Crystal, Symmetry, System, Theory, Remark, Result, experimental value
BP, -, sheet, GFN1-xTB (tight binding), without LO-TO splitting, highest-frequency Γ mode without LO–TO splitting 911 cm-1, -
wurtzite Si0.5Ge0.5, -, -, r²SCAN, -, bulk modulus B_0 85 GPa, -
WPBr, -, sheet, r²SCAN, -, calculated electronic band gap 0.58 eV, -
InGaSSe, P-6m2, -1% biaxial strain parallel to (0001), PBE+D3(BJ), -, lattice parameter a 3.767 angstrom; c lattice constant 16.11 angstrom; crystal density 4.958 g cm⁻³; average nearest-neighbor distance ⟨d_NN⟩ 2.500 angstrom; minimum first-shell distance around In 2.606 angstrom; maximum first-shell bond length around indium 2.776 angstrom, -
KLiTe2, P63/mmc, at 1 GPa, PBE+D4, -, calculated electronic band gap 0.00 eV, -
Mg2InAl3O8, Cm, -2.4% biaxial strain parallel to (100), PBEsol, -, maximum first-shell bond length around aluminum 2.011 angstrom; strain along the (100) plane normal 1.883 %, -
CdHgZnSe3, C222, -, r²SCAN, -, calculated electronic band gap 0.58 eV, -
Ag2TaNbO6, Amm2, -, PBEsol, -, calculated electronic band gap 1.37 eV, -
Zn3GeO4, R3m, +0.5% biaxial strain parallel to (0001), rev-vdW-DF2, -, lattice parameter a 3.386 angstrom; c lattice constant 30.57 angstrom; crystal density 5.462 g cm⁻³; average nearest-neighbor distance ⟨d_NN⟩ 1.996 angstrom; minimum first-shell distance around O 1.980 angstrom; maximum first-shell bond length around oxygen 2.045 angstrom, -
MoSn2, I4/mmm, -, PBE, -, c13 69.54 GPa; c33 188.0 GPa; c44 95.28 GPa; isotropic Poisson ratio (VRH) 0.211; longitudinal wave speed c_L in a polycrystal 4.977 km s⁻¹; v_t (polycrystal) 3.013 km s⁻¹, -
NaLiNb2O6, R3, external pressure of 4 GPa, vdW-DF-C09, -, cell volume per atom 11.0 Å^3/atom, -
SnZrF6, -, "nanosheet, biaxially strained in plane by -1%", HSE06@PBE, -, calculated minimum direct band gap 6.431 eV, -
BaB2ZrO6, R-3, -, PBEsol, -, lattice parameter a 5.170 angstrom; c lattice constant 16.82 angstrom; crystal density 4.428 g cm⁻³; average nearest-neighbor distance ⟨d_NN⟩ 1.587 angstrom; minimum first-shell distance around O 1.377 angstrom; maximum first-shell bond length around oxygen 1.377 angstrom, -
TaSb, P63/mmc, -, PBE, -, crystal density 10.89 g cm⁻³; average nearest-neighbor distance ⟨d_NN⟩ 2.860 angstrom; lattice parameter a 4.227 angstrom; c lattice constant 5.965 angstrom; mean distance d_avg of the 8 nearest atoms from the Ta site 2.891 angstrom, -
Zn3SiSe, P3m1, -, WC, -, density of electronic states g(E) within roughly 0.2 eV on either side of the Fermi level 0.178 states/eV per atom, -
HfO2, C2/m, -, PBEsol, -, crystal density 8.172 g cm⁻³; average nearest-neighbor distance ⟨d_NN⟩ 1.984 angstrom; lattice parameter a 13.06 angstrom; lattice parameter b 3.946 angstrom; c lattice constant 6.946 angstrom; β (conventional cell) 107.1 °, HfO2 (phase not stated): density 10.108 g/cm³ (X-ray diffraction)
ordered Si0.25Ge0.75O2, C2, +2% strain applied along the [100] axis, PBEsol, -, lattice parameter a 7.208 angstrom; lattice parameter b 7.029 angstrom; c lattice constant 7.074 angstrom; crystal density 3.465 g cm⁻³; average nearest-neighbor distance ⟨d_NN⟩ 1.700 angstrom; minimum first-shell distance around O 1.628 angstrom, -
Hg11Ga4P4Cl16, C2/m, -2% strain applied along the [001] axis, LDA, -, maximum first-shell bond length around gallium 2.189 angstrom; avg. transverse strain ε_T 1.022 %, -
full-Heusler VFe2Al, -, -, PBEsol, -, density of electronic states g(E) within roughly 0.2 eV on either side of the Fermi level 0.109 states/eV per atom, -
AgCuAs2Se2, Pmn21, -, PBE+D3(BJ), -, calculated electronic band gap 0.00 eV, -
TiSnS4, -, nanosheet, LDA, -, density of electronic states g(E) within roughly 0.2 eV on either side of the Fermi level 0.153 states/eV per atom, -
CoSi, Fm-3m, -, rSCAN, -, formation enthalpy 0.31 eV atom⁻¹, CoSi (P213): formation enthalpy -100 kJ/mol (298 K)
Sb2B3N5, R3m, -, r²SCAN, -, density of electronic states g(E) within roughly 0.2 eV on either side of the Fermi level 0.292 states/eV per atom, -
Cs2MoNaF6, Fm-3m, -, optB86b-vdW, -, magnetization M 0.30 Bohr magnetons per atom, -